{"formula": "rs-MgO (16-f.u. supercell, 8 Mg replaced with Ca)", "case": "one SQS supercell relaxed to zero stress, P1 symmetry, apc ≤ bpc ≤ cpc, monodomain, fixed-strain response at T = 0 K", "xc": "r2SCAN+rVV10 with PBEsol's Born charges and ε∞", "remark": "this method missed its lab check; a very soft mode makes the permittivity uncertain along one axis; r2SCAN+rVV10 misses the rise in permittivity seen in real (Be,Mg)O films", "mean static dielectric constant ε0": 27.2, "zero-frequency relative permittivity along a": 31.9, "static dielectric tensor component εbb": 23.1, "εc(0)": 26.6}
{"formula": "tetragonal (P42/nmc) HfO2 with Ca on 3.12% of the cation sites and compensating vacancies on 1.56% of the O sites", "case": "clamped to the polar phase's (111) plane at +2% biaxial strain, in its own lowest orientation, one quasi-random Hf31CaO63 cell", "xc": "DFT (LDA)", "remark": "the same calculation in r2SCAN+rVV10 missed its lab check; the tetragonal cell is distorted, and is tetragonal only on average; linear only in small fields", "average low-frequency dielectric constant at constant strain": 29.3, "static permittivity normal to the film at fixed strain, with its fourfold axis at about 55° to the film's normal": 23.1, "lowest principal static κ at fixed strain": 20.6, "intermediate principal static κ at fixed strain": 27.0, "maximum principal value of the clamped static dielectric tensor (constant strain)": 40.2}
{"formula": "tetragonal (P42/nmc) Hf0.5Zr0.5O2 with Mg on 6.25% of the cation sites and compensating vacancies on 3.12% of the O sites", "case": "clamped to the polar phase's (111) plane at +2% biaxial strain, in its own lowest orientation, one quasi-random Hf15Zr15Mg2O62 cell", "xc": "DFT (r2SCAN)", "remark": "the same calculation in r2SCAN+rVV10 missed its lab check; the tetragonal cell is distorted, and is tetragonal only on average", "average low-frequency dielectric constant at constant strain": 29.3, "static permittivity normal to the film at fixed strain, with its fourfold axis at about 55° to the film's normal": 24.7, "lowest principal static κ at fixed strain": 20.7, "intermediate principal static κ at fixed strain": 30.9, "maximum principal value of the clamped static dielectric tensor (constant strain)": 36.2}
{"formula": "6.25 cat.% Al-doped monoclinic (P21/c) HfO2 with charge-compensating vacancies on 1.56% of the oxygen sites and the dopants filling consecutive cation planes perpendicular to the c axis of the polar phase", "case": "Hf30Al2O63 supercell, zero stress", "xc": "DFT (r2SCAN)", "average low-frequency dielectric constant at constant strain": 17.6, "lowest principal static κ at fixed strain": 15.0, "intermediate principal static κ at fixed strain": 18.0, "maximum principal value of the clamped static dielectric tensor (constant strain)": 19.7}